First-principles data

Crystal	Symmetry	System	Theory	Remark	Residual resistivity [μΩ cm]	Residual resistivity per defect concentration [μΩ cm per % of sites]
tantalum metal	Im-3m, cubic	molybdenum atoms randomly occupying tantalum lattice sites, defect-to-lattice-site ratio 6.0:100, frozen ions, orientationally averaged	r2SCAN + Kubo-Greenwood on PBEsol geometries	spin-orbit coupling, which is left out, would probably raise it	4.6	0.77